Computed values

| Crystal | Space group | Theory | Result |
|---|---|---|---|
| SrZnAg | P-6m2, no. 187 | DFT-r2SCAN | crystal density 5.540 g/cm^3; nearest-neighbor distance averaged over all atoms 2.895 Å; length of lattice vector a 4.567 Å; unit-cell edge length c 4.328 Å; ⟨d⟩ from the Zn site to its 3 NNs 2.637 Å |
| HfGaSi | Imma | HISS | V/N 16 Å³ per atom |